First-principles data

Zr₄Mg₅ (I4/mmm, #139)
functional: DFT (r2SCAN)
volume: 22.8 Å³ per atom

Cu₃Ag₄ (C2/m, #12)
functional: r2SCAN+SOC
volume: 14.8 Å³ per atom

Cd₂SeTe (I4̄2d, #122)
functional: Stillinger-Weber (force field)
volume: 30.7 Å³ per atom

Zn₆TiZr₅ (Cmmm, #65)
functional: DFT (r2SCAN)
volume: 17.8 Å³ per atom

YLaSr₂O₈ (Cm, #8)
functional: hybrid DFT (HSE06)
volume: 16.0 Å³ per atom

Ni₁₂Co₅FeMn₂ (Pm, #6)
functional: PET-OMat-S (machine-learned potential)
volume: 11.1 Å³ per atom

In₂PtSr (P2₁/m, #11)
functional: SevenNet-l3i5 (machine-learned potential)
volume: 25.3 Å³ per atom

MgSc2Au4In (R-3m)
functional: DFT (r2SCAN)
volume: 18.8 Å³ per atom

Mg5Rh4In (P4/mmm)
functional: DFT (PBEsol)
volume: 16.0 Å³ per atom

Zn₂Cd₃Te₅ (I4̄m2, #119)
functional: PET-MAD-S 1.6 (machine-learned potential)
volume: 32.4 Å³ per atom

Zn₃CdS₃Te (Imm2, #44)
functional: DFT (PBEsol)
volume: 22.6 Å³ per atom

Ta4TiC5 (Immm)
functional: PET-OMat-S (machine-learned potential)
volume: 11.1 Å³ per atom

Ga₂Ge₂O₇ (C2/m, #12)
functional: hybrid DFT (HSE06)
volume: 11.3 Å³ per atom

KRb3Cu2Au2Cl4Br8 (P-4m2)
functional: MACE-MPA-0+D3(BJ) (machine-learned potential)
volume: 29.9 Å³ per atom

Ni₂VTiSi₃Ge (C2/m, #12)
functional: DFT (PBEsol)
volume: 12.5 Å³ per atom

Ni₂La₃N₃Sb₂ (I4/mmm, #139)
functional: PET-OMat-S (machine-learned potential)
volume: 18.5 Å³ per atom